We ran HSE06 ΔSCF on r2SCAN geometries on a pair made of a P vacancy and P-site N in cubic indium(III) phosphide (F-43m, no. 216) (charge +1, atom: P with 4 In at 2.54 to 2.60 Å, 4.1 Å from the defect) (remark: such values missed their lab check, which had only other elements; one k-point can split like atoms by about 0.3 eV) and found that its P 2p core-level shift relative to the perfect crystal is 0.42 eV.
We ran r2SCAN ΔSCF on a pair made of Si-site P and Si-site P in hafnon (hafnium orthosilicate) (charge 0, atom: P with 4 O at 1.54 to 1.55 Å, part of the defect) (remark: such values missed their lab check, which had only other elements) and found that its P 2p binding energy minus that of phosphorus substituting for silicon in charge state +1 is -0.29 eV, its initial-state P 2p binding-energy shift with respect to the P_Si defect with charge +1 is -0.29 eV and its core-hole screening contribution to the P 2p binding-energy shift with respect to substitutional P_Si with charge +1 is 0.00 eV.
We ran HSE06 ΔSCF on a P atom (bonded to 1 P at 2.16 Å and 3 In at 2.48 to 2.70 Å; bonded to the added P; 2.4 Å into the InP from the interface) at P on In's site (charge +2; 0.4 Å into the InP from the interface) in a stack of Al2O3 on In-terminated InP(001) (remark: atoms' shifts narrowly missed their lab check; one small model of the interface; includes a wider rearrangement of the stack; atoms move off their sites) and found that its P 2p core-level shift (CLS) from the mean binding energy inside the InP in the absence of the defect is 1.23 eV.
We ran PBEsol ΔSCF on r2SCAN geometries on a pair made of the H interstitial and Ga-site Cd in zinc-blende gallium(III) phosphide (F-43m, no. 216) (charge 0, atom: P with 3 Ga at 2.33 to 2.34 Å and 1 Cd at 2.44 Å, 2.4 Å from the defect) (remark: such values missed their lab check, which had only other elements; one k-point can split like atoms by about 0.3 eV) and found that its P 2p core-level shift relative to the perfect crystal is -0.28 eV.